Computed values

[GGA-PBEsol] amorphous SiO2 surface carrying 4.1 × 10¹⁴ OH/cm², band of the antisymmetric deformation of CH3 bonded to O (6 modes per cell) at the reacting site before the step O-H* + O-Hf(OMe)3* → (O)2Hf(OMe)2* + MeOH (earlier: Hf(OMe)4 monomer binds at O-H and loses OMe as MeOH), 1.5 nm² surface cell (remark: not checked against measurements; one small patch, and a learned potential made the glass): IR intensity per cell with the field normal to the surface = 4.6 km/mol